Calculated properties

## reaction of [Sr(C3H3O4)(H2O)6]⁺ with H2O in water to give [Sr(C3H2O4)(H2O)7] and H⁺, ligand, in any protonation state: malonate
LC-ωPBE-D3(BJ)/SMD//B3LYP-D4 with no outer waters and a literature proton hydration energy results
remark: the same calculation in ωB97M-V/SMD missed its lab check; the method's mean absolute error on like measurements is 4.1 log units
pKa at 25 °C: 9.6